{"formula": "(001)-oriented Si with an otherwise H-saturated 2×1 surface reconstruction", "case": "reaction F* + H* → HF(g) (recombinative desorption) at facing atoms of two dimer rows (Si-F and Ge-H), 2.36 nm² supercell", "xc": "r²SCAN+rVV10", "TS bond length of the new F-H bond [Å]": 1.07, "TS bond length of the scissile Ge-H bond [Å]": 2.17, "TS bond length of the scissile Si-F bond [Å]": 2.08}